Computed values

Calculations on Zn on Mo's site in Mo3Si in Pm-3n (rich limits set by the pure elements or spontaneous vacancies, ignoring other compounds) with DFT-r2SCAN (remark: not checked against measurements) yield a solution energy of Zn under Mo-rich conditions, relative to bulk Zn of 1.92 eV and a solution energy of Zn under Si-rich conditions, relative to bulk Zn of 1.48 eV.
With RPBE on r²SCAN geometries, we obtain for rhenium at an interstitial site in titanium disilicide (TiSi2) in Fddd (remark: not checked against measurements; it pushes an atom of Ti off its site) a heat of solution of Re from bulk rhenium of 2.86 eV.
Calculations on Cl trapped at a vacancy of Nb in NbAl3 in I4/mmm (Cl next to 8 Al, including the vacancy's formation, Cl taken from HCl with release of H2, removed Nb referred to the pure element) with PBEsol on rescaled r²SCAN geometries (remark: not checked against measurements) yield a heat of solution without zero-point correction of 3.56 eV and an energy of dissolution (r2SCAN ZPVE included) of 3.55 eV.
Calculations on interstitial Ti in Si-rich a-SiN:H (13 at.% H) (total cell charge 0, mean over cells of the lowest-energy site) with PBEsol on r²SCAN geometries (remark: not checked against measurements; the glass is a bond-switching model) yield an incorporation energy with respect to bulk Ti of 0.39 eV and an E_sol vs. isolated Ti atom of -5.43 eV.
With PBEsol on rescaled r²SCAN geometries, we obtain for boron at an interstitial site in niobium disilicide (NbSi2) in P6222 (ground-state configuration, B adjacent to 4 Si and 4 Nb, for B2H6 reacting to give dissolved B and free H2) (remark: not checked against measurements) a heat of solution without zero-point correction of 1.03 eV and an energy of dissolution (r2SCAN ZPVE included) of 0.71 eV.
With RPBE on r²SCAN geometries, we obtain for beryllium at an interstitial site in iridium oxide (IrO2) in P42/mnm (remark: not checked against measurements) a heat of solution of Be from bulk beryllium of -1.65 eV.
With PBEsol on r²SCAN geometries, we obtain for an extra Ir atom in amorphous WO3 (charge +2, Fermi level at mid-gap, mean over cells' lowest sites) (remark: not checked against measurements; a learned potential made the glass; the glass settled further in some cells; charge or spin leaves the guest in some cells) an incorporation energy with respect to bulk Ir of 0.00 eV and an E_sol vs. isolated Ir atom of -8.37 eV.
Calculations on an extra Nb atom in amorphous Si3N4 (charge +4, Fermi level at mid-gap, mean over cells' lowest sites) with HSE06 on r²SCAN geometries (remark: not checked against measurements; a learned potential made the glass; the guest binds to a flaw of the glass in some cells) yield an E_sol vs. isolated Nb atom of -1.98 eV.
Calculations on Mn on Ta's site in TaN in P-62m (the lowest of the inequivalent sites, rich limits set by the pure elements or spontaneous vacancies, ignoring other compounds) with optB86b-vdW on r²SCAN geometries (remark: not checked against measurements; may not be converged with the cell's size) yield a solution energy of Mn under Ta-rich conditions, relative to bulk Mn of 1.94 eV and a solution energy of Mn under N-rich conditions, relative to bulk Mn of -0.74 eV.
Calculations on amorphous Ru50Zr50 with one added In atom (relaxation started from the biggest holes in the network, averaged over sites) with PBEsol on r²SCAN geometries (remark: not checked against measurements; a learned potential made the glass) yield an incorporation energy with respect to bulk In of -0.04 eV.
With RPBE on r²SCAN geometries, we obtain for cadmium incorporated on the nickel sublattice in nickel disilicide (NiSi2) in Fm-3m (Δμi ≤ 0 and vacancy E_f ≥ 0 as the only bounds on the rich limits, no limits from other compounds) (remark: not checked against measurements) a solution energy of Cd under Ni-rich conditions, relative to bulk Cd of 4.62 eV and a solution energy of Cd under Si-rich conditions, relative to bulk Cd of 3.68 eV.
Calculations on an extra Be atom in amorphous Ti35Al15N50 (relaxed from the largest voids, mean over sites) with DFT-r2SCAN (remark: not checked against measurements; a learned potential made the glass; the glass settled further at some sites) yield an incorporation energy with respect to bulk Be of 0.02 eV.